First-principles data

With r2SCAN+SOC, we obtain for GaIn$_{2}$N$_{3}$ in P3m1 an atomic volume of 14.2 Å3/atom. With r2SCAN, we obtain for Ag$_{2}$PdY$_{3}$ in P4/mmm an atomic volume of 23.0 Å3/atom. Calculations on Sn$_{6}$S$_{3}$TeSe$_{2}$ in Cm with BLYP (remark: doubtful: it relaxed to a cell whose proportions differ from the given one's by over 8%) yield an atomic volume of 32.0 Å3/atom. With HSE06+D3(BJ), we obtain for Sn$_{3}$Ti$_{2}$S$_{7}$Se$_{3}$ in P3m1 an atomic volume of 21.2 Å3/atom.